DFT results

Within DFT (r2SCAN), Ga-1212 (Cu$_{2}$GaO$_{7}$Sr$_{2}$Y) (for T = 300 K) is found to have a median mean free path of heat-carrying phonons of 9.8 nm, a median velocity of the phonons responsible for heat conduction of 2.5 km s⁻¹ and a thermal-conductivity-weighted median phonon lifetime of 4.5 ps.

O$_{7}$Ti$_{2}$Zn$_{3}$ (space group Cmc2$_{1}$) (for T = 300 K) was studied in DFT (r2SCAN), where its median mean free path of heat-carrying phonons equals 17 nm, its median velocity of the phonons responsible for heat conduction equals 3.1 km s⁻¹ and its thermal-conductivity-weighted median phonon lifetime equals 6.2 ps.

B$_{2}$Nb$_{3}$ (space group P4/mbm) (for T = 300 K) was studied in DFT (r2SCAN), where its median mean free path of heat-carrying phonons equals 260 nm, its median velocity of the phonons responsible for heat conduction equals 3.4 km s⁻¹ and its thermal-conductivity-weighted median phonon lifetime equals 79 ps.

fergusonite LuNbO$_{4}$ (for T = 600 K) was studied in DFT (r2SCAN), where its median mean free path of heat-carrying phonons equals 7.1 nm, its median velocity of the phonons responsible for heat conduction equals 2.8 km s⁻¹ and its thermal-conductivity-weighted median phonon lifetime equals 2.3 ps.

Within DFT (r2SCAN), Ca$_{2}$N$_{3}$Ta (space group Cmc2$_{1}$) (for T = 600 K) is found to have a median mean free path of heat-carrying phonons of 39 nm, a median velocity of the phonons responsible for heat conduction of 3.3 km s⁻¹ and a thermal-conductivity-weighted median phonon lifetime of 12 ps.

Within r²SCAN+rVV10, BaY2S4 (space group Cmcm) (at 600 K) is found to have a median mean free path of heat-carrying phonons of 16 nm, a median velocity of the phonons responsible for heat conduction of 2.5 km s⁻¹ and a thermal-conductivity-weighted median phonon lifetime of 5.6 ps.

Within DFT (r2SCAN), B$_{2}$Fe$_{5}$Si (space group I4/mcm) (for T = 300 K) is found to have a median mean free path of heat-carrying phonons of 49 nm, a median velocity of the phonons responsible for heat conduction of 3.7 km s⁻¹ and a thermal-conductivity-weighted median phonon lifetime of 14 ps.

Within DFT (r2SCAN), AlB$_{2}$Fe$_{2}$ MAB phase (for T = 600 K) is found to have a median mean free path of heat-carrying phonons of 26 nm, a median velocity of the phonons responsible for heat conduction of 4.2 km s⁻¹ and a thermal-conductivity-weighted median phonon lifetime of 6.2 ps.